Computed values

3C-SiC (F-43m), Re on Si's site; r²SCAN; nearest-neighbour distance d_NN of Re (neighbour: C), charge 0 1.98 Å; off-centre displacement of the Re atom at charge 0 0.08 Å